Compound & Symmetry & Theory & Result \\
\hline
Sc$_4$AsSb$_2$Bi & No. 10 & r2SCAN & density of states within about 0.2 eV of the Fermi level 0.146 states/eV per atom \\
BaIrH6 & R-3m & SCAN & density of states within about 0.2 eV of the Fermi level 0.534 states/eV per atom; spin polarisation near the Fermi level -96.13 %; largest spin moment on one atom 0.914 μB \\